Crystal  Space group  System  Method  Strain energy [meV/atom]  Mean in-plane stress (negative in compression) [GPa]
Ga6NP5  P3m1  (0001) plane strained biaxially by +1%  GFN1-xTB (tight binding)  1.993  1.497